monoclinic HfO2 in P21/c, Ba on Hf's site, net spin 1 μB at charge -1 and 0 μB at charge -2; DD-r2SCAN (remark: one charge is never the lowest (negative U); such values missed their lab check); vertical photoluminescence energy for electron capture at charge -1 2.88 eV; optical ionization energy (vertical) for electron detrapping from charge -2 5.87 eV